Computed values

With GGA-PBEsol, we obtain for Co3Ga2Ge in Cmmm (spins alternating (001) planes) an electronic density of states near the Fermi level (within about 0.4 eV) of 0.720 states/eV per atom, a largest on-site spin moment of 0.297 μ_B and an energy relative to the ferromagnetically initialized state of 19.13 meV per Co atom. With r²SCAN, we obtain for Sc3Hf2TaRu6 in Cmmm a formation enthalpy of -0.76 eV/atom. With HSE, we obtain for Cs2GeClBr3 in Immm (-3% biaxial strain in the (001) plane) a unit-cell edge length a of 5.175 Å, a lattice parameter b of 5.383 Å, a unit cell dimension c of 18.41 Å, a crystal density of 3.974 g cm⁻³, a mean nearest-neighbour distance of 2.996 Å and a minimum distance from Cl to its nearest neighbors of 2.587 Å. With HSE, we obtain for LiAgBa2Te2F2 in P-4m2 (+2.25% shear, axes [001] and [100]) a strong-absorption onset (α = 10 μm⁻¹) of 3.655 eV, a reflectance (589 nm) of 16.40 %, a refractive index n (λ = 589 nm) of 2.361, a k (589 nm) of 0.000, a refractive index n (λ = 193 nm) of 1.527 and a k (193 nm) of 1.740. With LAK, we obtain for Ni2PtIrW2 in P4mm (at the lattice parameters of W2CoPtNi2) (remark: doubtful) an electronic density of states near the Fermi level (within about 0.2 eV) of 0.890 states/eV per atom. With AM05, we obtain for Pt7Nb6 in R-3m (remark: doubtful: it includes the strain energy of another functional's geometry) a formation enthalpy of -0.48 eV/atom. Calculations on ZnAl2SnN4 in Pm (Pm order with 62% unlike pairs) with AFQMC yield a cohesive energy E_c of 4.721 eV/atom. Calculations on Pt3CrSe8 in C2/m with DFT-LDA yield a net magnetization of 0.22 μ_B/atom. Calculations on In4YLaCa2Si4 in C2/m with r²SCAN+SOC (remark: doubtful: it includes the strain energy of another functional's geometry) yield a formation enthalpy of -0.42 eV/atom. Calculations on Ag6Au2Fe in C2/m with HSE yield a volume of 17.3 Å³ per atom. With PBEsol+D3(BJ), we obtain for B2 BaS (at 6 GPa) an electron effective mass m* of 0.26 m₀. With DFT-LDA, we obtain for Sr2LiAuIn4 in Amm2 (remark: doubtful: it includes the strain energy of another functional's geometry) a formation enthalpy of -0.49 eV/atom.